Calculated properties

Mo-Mn compound Mo3Mn (space group Cmmm) by vdW-DF-cx → net magnetization 0.4 μ_B/atom
chalcopyrite AgGaS2 (space group I-42d), +2.4% uniaxial strain along [110] by TASK → calculated direct band gap 2.382 eV [measured: unstrained AgGaS2 (I-42d): band gap 2.7 eV (300 K, thermal gap)]
NbWSe2Te2 (space group P-6m2) by TASK (remark: doubtful: a missing or small moment may come from starting with too little spin, or none) → calculated energy gap 0.0 eV
Pd2NiGe4 (palladium nickel germanide) (space group R-3m) by r²SCAN → volume per atom 16 Å³/atom